First-principles data

HfZrO4 (HZO) (Pc, No. 7), strontium replacing hafnium, total magnetic moment 2 μB for q = +2 and 1 μB for q = +1 by HSE06 (remark: the same atoms are lower as another defect; such values missed their lab check) → effective phonon energy (charge +2, along the +2/+1 configuration coordinate) 28 meV, relaxation energy (charge +1, from the geometry of charge +2) 1.52 eV, Huang Rhys factor (charge +1, from the geometry of charge +2) 47, effective phonon energy (charge +1, along the +2/+1 configuration coordinate) 28 meV